DFT results

DFT-r2SCAN gives Zr3Be3Si2B in P-62m a modulus of rigidity of 137 GPa and a modulus of elasticity in tension of 316 GPa.
DFT-r2SCAN predicts that Hf4FeSi in P4/mcc has a modulus of rigidity of 61 GPa and a modulus of elasticity in tension of 158 GPa.
DFT-r2SCAN gives rhombohedral Th2Mn3Si in R-3m a modulus of rigidity of 46 GPa and a modulus of elasticity in tension of 113 GPa.
DFT-r2SCAN predicts that hexagonal ZrMoN2 in P6_3/mmc has a modulus of rigidity of 126 GPa and a modulus of elasticity in tension of 330 GPa.
DFT-r2SCAN gives orthorhombic Mn3Co6Ge2P in Immm a modulus of rigidity of 105 GPa and a modulus of elasticity in tension of 271 GPa.
r2SCAN+rVV10 predicts that tetragonal AgHg2FeTe4 in I-42m has a modulus of rigidity of 12 GPa and a modulus of elasticity in tension of 33 GPa.
r2SCAN+rVV10 gives orthorhombic InSn2Sb in Pmmn a modulus of rigidity of 23 GPa and a modulus of elasticity in tension of 59 GPa.
DFT-r2SCAN gives CoNiIr2 in I-4m2 a modulus of rigidity of 148 GPa and a modulus of elasticity in tension of 379 GPa.
DFT-r2SCAN gives rhombohedral CeTh2P2N2 in R-3m a modulus of rigidity of 56 GPa and a modulus of elasticity in tension of 144 GPa.
r2SCAN+U gives MgV2O4 in I41/a a modulus of rigidity of 71 GPa and a modulus of elasticity in tension of 187 GPa.
DFT-r2SCAN gives rhombohedral NbB6 in R-3m a modulus of rigidity of 247 GPa and a modulus of elasticity in tension of 563 GPa.
r2SCAN+U gives h-FeScO3 a modulus of rigidity of 80 GPa and a modulus of elasticity in tension of 211 GPa.